Calculations on Rh deposition on an Rh(111) substrate by thermal ALD with sequential exposures to Rh(CH2CHCH2)3 and then (CH3)2NNH2 (doses: 10 Pa for 2 s then 100 Pa for 10 s, with 5 s purges) with a mean-field microkinetic model on optB88-vdW//rev-vdW-DF2 (worse than guessing on published processes) (remark: this model missed its lab check; the model has no sink for the precursor's carbon, so any that stays limits growth; no growth of Rh, with solid C favoured; that may be false, as this functional puts deposition too far uphill) yield a net Rh growth per cycle (100 °C) of 0.00 atoms/nm².